SrMgIrGe2 [I-4m2], Sb substituting for Ge, 1 in 10 | vdW-DF2 (remark: doubtful: it includes the strain energy of another functional's geometry) | substitution energy: 0.14 eV
fluorite-type magnesium fluoride | rSCAN | conduction-band effective mass: 0.50 m_e
CuY2Mg2 [C2/c], neutral yttrium vacancy, 30-atom cell, μi = μi(pure element) | DFT (LDA) (remark: doubtful: it includes the strain energy of another functional's geometry) | formation energy E_f: 1.96 eV
Ti2AlC [R-3m], neutral Al-on-Ti antisite, 28-atom cell, from the pure elements | DFT-HSE06 (remark: doubtful: it includes the strain energy of another functional's geometry) | formation energy E_f: 1.86 eV